r2SCAN+rVV10 gives one Cl2 molecule in amorphous TiSi2O6 (at one cell's bottleneck, in a ring of 2 Ti, 4 Si and 6 O atoms, centred 2.27 Å from the nearest atom of the undisturbed glass, closest contact Cl to O 2.69 Å) (remark: not checked against measurements; a learned potential made the glass; bonds of the glass change; for the intact gas, which may also react with the glass) an activation energy for permeation, from the gas phase to the top of the easiest path through the glass of 1.40 eV, an energy barrier for diffusion along the easiest path through the glass (highest point minus lowest-energy site) of 2.03 eV and a zero-point vibrational energy correction to the permeation barrier height of 0.05 eV.

PBE0-D3(BJ) on r2SCAN+rVV10 geometries predicts that one Ne atom in glassy Al2SiO5 (at one cell's bottleneck, in a ring of 3 Al, 3 Si and 6 O atoms, centred 1.65 Å from the nearest atom of the undisturbed glass, closest contact Ne to O 2.29 Å) (remark: not checked against measurements; a learned potential made the glass; bonds of the glass change) has an activation energy for permeation, from the gas phase to the top of the easiest path through the glass of 1.11 eV and an energy barrier for diffusion along the easiest path through the glass (highest point minus lowest-energy site) of 1.19 eV.

r2SCAN+rVV10 predicts that one H2O molecule in glassy MgSiO3 (at one cell's bottleneck, centred 1.51 Å from the nearest atom of the undisturbed glass, closest contact H to O 1.69 Å) (remark: not checked against measurements; a learned potential made the glass; for the intact gas, which may also react with the glass; the gas reacts beyond the saddle; one of the path's saddles is unconfirmed, so the barrier may be too low; a lower path may be missing; the top is approximate, as no saddle converged) has an activation energy for permeation, from the gas phase to the top of the easiest path through the glass of 1.52 eV, an energy barrier for diffusion along the easiest path through the glass (highest point minus lowest-energy site) of 3.09 eV and a zero-point vibrational energy correction to the permeation barrier height of 0.14 eV.

rev-vdW-DF2 on r2SCAN+rVV10 geometries predicts that one Ar atom in glassy HfAl2O5 (at one cell's bottleneck, centred 1.09 Å from the nearest atom of the undisturbed glass, closest contact Ar to O 2.43 Å) (remark: not checked against measurements; a learned potential made the glass; bonds of the glass change; one of the path's saddles is unconfirmed, so the barrier may be too low) has an activation energy for permeation, from the gas phase to the top of the easiest path through the glass of 5.46 eV and an energy barrier for diffusion along the easiest path through the glass (highest point minus lowest-energy site) of 3.42 eV.

rev-vdW-DF2 on r2SCAN+rVV10 geometries predicts that one Cl2 molecule in glassy GeS2 (at one cell's bottleneck, centred 1.77 Å from the nearest atom of the undisturbed glass, closest contact Cl to S 3.04 Å) (remark: not checked against measurements; a learned potential made the glass; for the intact gas, which may also react with the glass; the gas reacts beyond the saddle; the barrier is only a lower bound for its path) has an activation energy for permeation, from the gas phase to the top of the easiest path through the glass of 0.37 eV and an energy barrier for diffusion along the easiest path through the glass (highest point minus lowest-energy site) of 0.88 eV.

r2SCAN+rVV10 gives one Ne atom in glassy InGaZnO4 (at one cell's bottleneck, in a ring of 2 Ga, 1 In, 2 Zn and 5 O atoms, centred 0.91 Å from the nearest atom of the undisturbed glass, closest contact Ne to Zn 2.15 Å) (remark: not checked against measurements; a learned potential made the glass; bonds of the glass change; the top is approximate, as no saddle converged) an activation energy for permeation, from the gas phase to the top of the easiest path through the glass of 2.10 eV, an energy barrier for diffusion along the easiest path through the glass (highest point minus lowest-energy site) of 1.63 eV and a zero-point vibrational energy correction to the permeation barrier height of 0.03 eV.

PBE0-D3(BJ) on r2SCAN+rVV10 geometries gives one N2 molecule in glassy Hf2Si2O5N2 (at one cell's bottleneck, in a ring of 3 Hf, 1 Si, 3 N and 1 O atoms, centred 2.15 Å from the nearest atom of the undisturbed glass, closest contact N to N 2.34 Å) (remark: not checked against measurements; a learned potential made the glass; for the intact gas, which may also react with the glass; the gas is partly an ion, which semilocal DFT favours) an activation energy for permeation, from the gas phase to the top of the easiest path through the glass of 2.99 eV and an energy barrier for diffusion along the easiest path through the glass (highest point minus lowest-energy site) of 2.85 eV.

rev-vdW-DF2 on r2SCAN+rVV10 geometries gives one Ar atom in glassy As2Se3 (remark: not checked against measurements; a learned potential made the glass; in some cells one of the path's saddles is unconfirmed, so the barrier may be too low, or a lower path may be missing, or the top is approximate, as no saddle converged) a median activation energy of permeability for 5 model cells (peak of the lowest-barrier path across the glass, gas-phase reference) of 0.94 eV and a median migration energy Em of 5 model cells (deepest site to the peak of the lowest-barrier path across the glass) of 0.94 eV.

r2SCAN+rVV10 gives one triplet O2 molecule in amorphous Si44O66 cell representing SiOₓ at x = 1.5 (at one cell's bottleneck, in a ring of 6 Si and 6 O atoms, centred 1.99 Å from the nearest atom of the undisturbed glass, closest contact O to O 2.37 Å) (remark: not checked against measurements; the glass is a bond-switching model; the search can miss sites where the gas takes an electron or reacts) an activation energy for permeation, from the gas phase to the top of the easiest path through the glass of 1.08 eV, an energy barrier for diffusion along the easiest path through the glass (highest point minus lowest-energy site) of 1.40 eV and a zero-point vibrational energy correction to the permeation barrier height of 0.06 eV.

r2SCAN+rVV10 gives one HCl molecule in amorphous GeSe2 (remark: not checked against measurements; a learned potential made the glass; in some cells the gas only turns or shifts at the saddle, or the barrier is only a lower bound for its path, or a lower path may be missing, or the top is approximate, as no saddle converged, or one of the path's saddles is unconfirmed, so the barrier may be too low) a median activation energy of permeability for 5 model cells (peak of the lowest-barrier path across the glass, gas-phase reference) of 0.51 eV and a ZPE-corrected permeation barrier (highest point on the lowest-barrier path through the glass, relative to the free gas, median of 5 cells) of 0.54 eV.

r2SCAN+rVV10 gives one Ar atom in phosphosilicate glass with one P to eight Si (modelled as Si32P4O74) (at one cell's bottleneck, in a ring of 9 Si, 1 P and 10 O atoms, centred 1.56 Å from the nearest atom of the undisturbed glass, closest contact Ar to O 2.63 Å) (remark: not checked against measurements; the glass is a bond-switching model) an activation energy for permeation, from the gas phase to the top of the easiest path through the glass of 1.47 eV, an energy barrier for diffusion along the easiest path through the glass (highest point minus lowest-energy site) of 1.77 eV and a zero-point vibrational energy correction to the permeation barrier height of 0.02 eV.

rev-vdW-DF2 on r2SCAN+rVV10 geometries gives one Ar atom in glassy Ta3N5 (at one cell's bottleneck, centred 1.65 Å from the nearest atom of the undisturbed glass, closest contact Ar to N 2.61 Å) (remark: not checked against measurements; a learned potential made the glass; bonds of the glass change; what the saddle joins is unconfirmed; the barrier is only a lower bound for its path; a lower path may be missing) an activation energy for permeation, from the gas phase to the top of the easiest path through the glass of 5.30 eV and an energy barrier for diffusion along the easiest path through the glass (highest point minus lowest-energy site) of 3.71 eV.

rev-vdW-DF2 on r2SCAN+rVV10 geometries predicts that one He atom in amorphous Y2O3 (remark: not checked against measurements; a learned potential made the glass; in some cells counted from a lower form of the glass) has a median activation energy of permeability for 5 model cells (peak of the lowest-barrier path across the glass, gas-phase reference) of 1.48 eV and a median migration energy Em of 5 model cells (deepest site to the peak of the lowest-barrier path across the glass) of 1.16 eV.

rev-vdW-DF2 on r2SCAN+rVV10 geometries gives one Kr atom in amorphous Zr2Al2O7 (at one cell's bottleneck, centred 1.89 Å from the nearest atom of the undisturbed glass, closest contact Kr to O 2.47 Å) (remark: not checked against measurements; a learned potential made the glass; bonds of the glass change; a lower path may be missing) an activation energy for permeation, from the gas phase to the top of the easiest path through the glass of 6.20 eV and an energy barrier for diffusion along the easiest path through the glass (highest point minus lowest-energy site) of 4.34 eV.

r2SCAN+rVV10 predicts that one Kr atom in glassy Nb2O5 (at one cell's bottleneck, in a ring of 7 Nb and 7 O atoms, centred 1.97 Å from the nearest atom of the undisturbed glass, closest contact Kr to O 2.72 Å) (remark: not checked against measurements; a learned potential made the glass; bonds of the glass change) has an activation energy for permeation, from the gas phase to the top of the easiest path through the glass of 2.95 eV, an energy barrier for diffusion along the easiest path through the glass (highest point minus lowest-energy site) of 2.45 eV and a zero-point vibrational energy correction to the permeation barrier height of 0.02 eV.

r2SCAN on r2SCAN+rVV10 geometries predicts that one N2 molecule in glassy WO3 (at one cell's bottleneck, centred 2.89 Å from the nearest atom of the undisturbed glass, closest contact N to O 3.00 Å) (remark: not checked against measurements; a learned potential made the glass; its cells are open ones, with large voids; what the saddle joins is unconfirmed; a lower path may be missing; the top is approximate, as no saddle converged) has an activation energy for permeation, from the gas phase to the top of the easiest path through the glass of -0.02 eV.

r2SCAN+rVV10 gives one Ne atom in glassy La2Si2O7 (at one cell's bottleneck, in a ring of 4 La and 4 O atoms, centred 1.61 Å from the nearest atom of the undisturbed glass, closest contact Ne to O 2.23 Å) (remark: not checked against measurements; a learned potential made the glass; bonds of the glass change) an activation energy for permeation, from the gas phase to the top of the easiest path through the glass of 1.38 eV, an energy barrier for diffusion along the easiest path through the glass (highest point minus lowest-energy site) of 1.26 eV and a zero-point vibrational energy correction to the permeation barrier height of 0.04 eV.